| Compound | Symmetry | System | Functional | Remark | Formation energy [eV] |
|---|---|---|---|---|---|
| CuH₃NCl | I2₁3 | neutral N antisite on the Cl site, 48-atom host supercell, chemical potentials taken from the elemental phases | PET-OMat-S (machine-learned potential) | - | 5.63 |
| MgHf₃Pd₄ | P4/mmm | neutral Hf vacancy (site 1 of 3), 32-atom host supercell, chemical potentials taken from the elemental phases | PBEsol | - | 1.65 |
| ordered Ga₀.₃₇₅Al₀.₆₂₅As | Pmm2 | neutral Ga vacancy (site 2 of 2), 64-atom host supercell, chemical potentials taken from the elemental phases | r2SCAN | doubtful | 4.23 |
| PdO₂F₂ | P-1 | neutral O vacancy (site 1 of 2), 30-atom host supercell, chemical potentials taken from the elemental phases | r2SCAN | doubtful: it includes the strain energy of another functional's geometry | 0.83 |
| ZrMoZn₄ | F-43m | neutral Zr antisite on the Zn site, 24-atom host supercell, chemical potentials taken from the elemental phases | SevenNet-l3i5 (machine-learned potential) | - | 1.57 |
| RbO₈ | P4/mmm | neutral interstitial Li, rubidium-rich, 36 atoms/cell | PET-OMAD-S (machine-learned potential) | doubtful: it includes the strain energy of another functional's geometry | -2.20 |
| Li₂US₃ | C2/m | neutral Li vacancy (site 2 of 3), 36-atom host supercell, chemical potentials taken from the elemental phases | PBEsol | - | 2.00 |
| Zr₅Pb₃Se | P6₃/mcm | neutral interstitial Pb, 36-atom host supercell, chemical potentials taken from the elemental phases | PET-MAD-S 1.6 (machine-learned potential) | - | 5.74 |
| Cd₂Sn₃ZnO₆ | Cm | neutral Cd vacancy (4-fold site), 24-atom host supercell, chemical potentials taken from the elemental phases | HSE06+D3(BJ) | doubtful: it includes the strain energy of another functional's geometry | 2.17 |
| Mg₃Sn₅O₈ | Pm | neutral Sn vacancy (site 3 of 5), 32-atom host supercell, chemical potentials taken from the elemental phases | rVV10 | - | 2.17 |
| ZrPt₆Ag | P4/mmm | neutral Pt antisite on the Ag site, 32-atom host supercell, chemical potentials taken from the elemental phases | r2SCAN | - | 0.06 |
| Y₈GeSe₃S₃ | R-3m | neutral Y vacancy (5-fold site), 30-atom host supercell, chemical potentials taken from the elemental phases | r2SCAN+D3(BJ)-ATM+SOC | doubtful: it includes the strain energy of another functional's geometry | 2.48 |
| LaMnAl₃ | Pm-3m | neutral interstitial N, 40-atom host supercell, chemical potentials taken from the elemental phases | PBEsol | - | -0.89 |
| Zr₂Pt₃NiSi₄ | P-4m2 | neutral Pt vacancy (5-fold site), 40-atom host supercell, chemical potentials taken from the elemental phases | MACE-MPA-0 (machine-learned potential) | - | 2.71 |
| Si₂Te | - | neutral Si vacancy (next to 4 Si) in a sheet, silicon-rich, 24 atoms/cell | optB86b-vdW | doubtful: it includes the strain energy of another functional's geometry | 2.00 |
| Ru2Co2CuAl5 | P4/mmm | neutral Ru-on-Al antisite (next to 6 Al, 4 Cu and 4 Ru), 40-atom cell, from the pure elements | HSE06 | doubtful: it includes the strain energy of another functional's geometry | 2.32 |
| Tl₃CoCl₅ | I4/mcm | neutral interstitial Tl, 36-atom host supercell, chemical potentials taken from the elemental phases | r2SCAN | - | 0.95 |
| In3Se2 | R-3m | neutral Se-on-In antisite (next to 3 In and 3 Se), 35-atom cell, In-rich | PET-MAD-S 1.6 (machine-learned potential) | - | 1.31 |
| Li2TlAlSe4 | I-4 | neutral Li vacancy (site 1 of 2), 32-atom cell, from the pure elements | HSE06 | doubtful: it includes the strain energy of another functional's geometry | 3.81 |
| LaPt₄Zn₂Al | R-3m | neutral Pt vacancy (4-fold site), 32-atom host supercell, chemical potentials taken from the elemental phases | rev-vdW-DF2 | doubtful: it includes the strain energy of another functional's geometry | 1.11 |
| Ca₉Sn₃O₂ | P-3m1 | neutral O vacancy, 28-atom host supercell, chemical potentials taken from the elemental phases | r2SCAN+D3(BJ)-ATM | doubtful: it includes the strain energy of another functional's geometry | 7.09 |
| V₆PtIn | Pm-3 | neutral Pt antisite on the In site, 32-atom host supercell, chemical potentials taken from the elemental phases | r2SCAN | - | -2.33 |
| RbKAuSb | Ama2 | neutral H interstitial, 32-atom cell, from the pure elements | HSE06 | doubtful: it includes the strain energy of another functional's geometry | 1.31 |
| Sc₃Rh₂PdGa₃ | P31m | neutral Ga antisite on the Rh site, 27-atom host supercell, chemical potentials taken from the elemental phases | HSE06 | doubtful: it includes the strain energy of another functional's geometry | 0.73 |